Calculated properties

## single Cl adatom on the Ag(110) surface
r2SCAN+rVV10 results
distance to the nearest Ag atom (at its lowest site): 2.78 Å
height above the clean surface's outermost atom (at its lowest site): 1.46 Å
Bader charge (at its lowest site): -0.60 e
magnitude of its Hirshfeld spin moment (at its lowest site): 0.00 μB